formula & case & method & remark & result \\
\hline
the reaction SiI* → I* + Si* on Si/Ti-terminated C54-TiSi2(131) (axes a < b < c) & - & harmonic transition-state theory on rev-vdW-DF2 & this method missed its lab check on barriers & log10 of the reverse rate constant in s⁻¹ at 300 °C, per site at unit coverages 0.3 \\
surface reaction Zn(C$_2$H$_5$)$_2$F_ads → Zn(C$_2$H$_5$)$_2$_ads + F_ads on single-crystal Ir(111) & - & harmonic transition-state theory on RPBE//rev-vdW-DF2 & only an estimate, as no saddle converged; a reactant or product has no intact minimum & log10 of the reverse rate constant in s⁻¹ at 300 °C, per site at unit coverages 13.1 \\
CH$_3$NCH$_2$* + O* → CH$_3$NCH* + OH* step on the (111) surface of Cu & - & harmonic transition-state theory on r2SCAN+rVV10//rev-vdW-DF2 & the same calculation in rev-vdW-DF2 missed its lab check on barriers & log10 of the reverse rate constant in s⁻¹ at 300 °C, per site at unit coverages 3.7 \\
the reaction SiH2Cl* → SiHCl* + H* on Si-terminated hexagonal MoSi2(10-11) & - & harmonic transition-state theory on RPBE//rev-vdW-DF2 & no saddle, as the path falls straight to the products & log10 of the reverse rate constant in s⁻¹ at 300 °C, per site at unit coverages 7.4 \\
H-elimination step cyclo[C(CC)CHCHCHCHCH]* → cyclo[C(CC)CCHCHCHCH]* + H* on an Mo(111) slab & - & harmonic transition-state theory on optB88-vdW//rev-vdW-DF2 & the same calculation in rev-vdW-DF2 missed its lab check on barriers; a lower minimum than the products' lies just after the saddle & log10 of the reverse rate constant in s⁻¹ at 300 °C, per site at unit coverages 4.6 \\
dissociation step *WO(C$_2$H$_4$)Cl$_3$ → *WOCl$_3$ + *C$_2$H$_4$ on the (110) facet of W & - & harmonic transition-state theory on RPBE//rev-vdW-DF2 & the barrier may be far too high, as the path may not begin at the reactant's lowest pose; only an estimate, as no saddle converged & log10 of the reverse rate constant in s⁻¹ at 300 °C, per site at unit coverages -3.6 \\
bond scission in Ta(NH$_2$)Cl$_4$* to give TaCl$_4$* and NH$_2$* on the N-terminated ε-TaN(10-11) slab & - & harmonic transition-state theory on r2SCAN+rVV10//rev-vdW-DF2 & the same calculation in rev-vdW-DF2 missed its lab check on barriers & log10 of the reverse rate constant in s⁻¹ at 300 °C, per site at unit coverages 0.1 \\
reaction CuCl* → Cu* + Cl* on Al-terminated θ-CuAl2(001) precovered with 6.8 CH3 per nm² & periodic surface cell of 1.46 square nanometres & harmonic transition-state theory on RPBE//rev-vdW-DF2 & the surface itself rearranges; the layer rearranges into a higher form than its reference, and a lower one may exist; an adsorbed atom has sunk below the surface; the saddle has no imaginary mode on a rigid slab & log10 of the reverse rate constant in s⁻¹ at 300 °C, per site at unit coverages 5.1 \\
the reaction SiI3CH3* → CH3* + SiI3* on Si-terminated PtSi(011) (axes b < a < c) & - & harmonic transition-state theory on optB88-vdW//rev-vdW-DF2 & the same calculation in rev-vdW-DF2 missed its lab check on barriers; a pose with a barely broken bond is lower; only an estimate, as no saddle converged; further bonds break past the saddle & log10 of the reverse rate constant in s⁻¹ at 300 °C, per site at unit coverages -11.7 \\
the reaction CHC* → CH* + C* on Al/Sc-terminated Al3Sc(111) precovered with 13.8 N per nm² & 1.16 nm² cell & harmonic transition-state theory on RPBE//rev-vdW-DF2 & the surface itself rearranges; the layer rearranges into a higher form than its reference, and a lower one may exist; an adsorbed state may be short-lived; an adsorbed atom has sunk below the surface; the layer has a lower arrangement that the search missed; the barrier may be too high, as the path starts above the reactants' lowest state; counts from the reactant's rearranged layer; the top may be too high, as its layer is in a higher form than the reactant's; the layer is metastable & log10 of the reverse rate constant in s⁻¹ at 300 °C, per site at unit coverages -8.7 \\
AlCl4(ads) → AlCl3(ads) + Cl(ads) on CoAl(110) with mixed Al/Co termination & - & harmonic transition-state theory on rev-vdW-DF2 & this method missed its lab check on barriers; the barrier may be too low, as DFT didn't follow the whole path & log10 of the reverse rate constant in s⁻¹ at 300 °C, per site at unit coverages 10.1 \\
reaction Ni(acac)2* + H* → Ni(acac)* + Hacac* on Ni/Si-terminated NiSi(111) & Hacac: acetylacetone (enol), acac: acetylacetonate & harmonic transition-state theory on optB88-vdW//rev-vdW-DF2 & the same calculation in rev-vdW-DF2 missed its lab check on barriers; only an estimate, as no saddle converged & log10 of the reverse rate constant in s⁻¹ at 300 °C, per site at unit coverages -4.6 \\
reaction Ru(EtCp)(dmpd)* + O* → Ru(CH3C(CH)CHC(CH2)CH3)(EtCp)* + OH* on Ru(10-15) & dmpd: 2,4-dimethylpentadienyl & harmonic transition-state theory on r2SCAN+rVV10//rev-vdW-DF2 & the same calculation in rev-vdW-DF2 missed its lab check on barriers & log10 of the reverse rate constant in s⁻¹ at 300 °C, per site at unit coverages 1.9 \\
reaction CO* → C* + O* on Rh(111) precovered with 4.0 CHC per nm² & periodic surface cell of 1.01 square nanometres & harmonic transition-state theory on rev-vdW-DF2 & this method missed its lab check on clean surfaces' barriers; the surface itself rearranges; the layer rearranges into a lower form than its reference; the barrier may be too high, as the path starts above the reactants' lowest state; the layer rearranges into a higher form than its reference, and a lower one may exist & log10 of the reverse rate constant in s⁻¹ at 300 °C, per site at unit coverages -2.8 \\
reaction Al(CH3CH(CH2)CH3)2(CH3O)* → Al(CH3CH(CH2)CH3)(CH3O)* + CH3CH(CH2)CH3* on Al-terminated Al3Ta(110) & - & harmonic transition-state theory on RPBE//rev-vdW-DF2 & the path may not begin at the reactant's pose & log10 of the reverse rate constant in s⁻¹ at 300 °C, per site at unit coverages 8.4; log₁₀ of the surface reaction probability per collision from the gas phase at 300 °C -2.9 \\
reaction Rh(CH3CH(CH2)CH3)F5* → Rh(CH3C(CH2)CH3)F5* + H* on Al/Rh-terminated RhAl(110) & - & harmonic transition-state theory on optB88-vdW//rev-vdW-DF2 & the same calculation in rev-vdW-DF2 missed its lab check on barriers; only an estimate, as no saddle converged; a reactant or product has no intact minimum & log10 of the reverse rate constant in s⁻¹ at 300 °C, per site at unit coverages 3.4 \\